crystal & space group & theory & remark & energy of mixing from CsKBrI and CsKClI in the R3m structure [meV/atom] \\
\hline
Cs3K3Br2ClI3 & #8 & DFT (LDA) & doubtful: it includes the strain energy of another functional's geometry & 1.105 \\